First-principles data

## Ba2BiAlO6 (space group Fm-3m), neutral oxygen vacancy
DFT-r2SCAN results
vacancy formation energy of the most electronegative element: 1.33 eV
M_tot(with vacancy) − M_tot(pristine): 0.00 μ_B

## PtAs2 (space group Pa-3), neutral As vacancy
r2SCAN+rVV10 results
vacancy formation energy of the most electronegative element: 3.68 eV
M_tot(with vacancy) − M_tot(pristine): 0.00 μ_B